First-principles data

Al2Mn3Si in Cmmm by PBEsol → cell volume per atom 12.1 Å^3/atom
A15 CoV3, ε_[110] = +1%, uniaxial by PET-OMat-S (machine-learned potential) → cell volume per atom 12.6 Å^3/atom